Calculated properties

Q: What does PET-MAD-S 1.6 (machine-learned potential) give for monoclinic Sb2SO6 (space group #15) (biaxially strained by -2.25% in the (010) plane)?
A: The energy relative to the unstrained cell is 2.432 meV/atom and the mean in-plane stress, positive in tension is -1.262 GPa.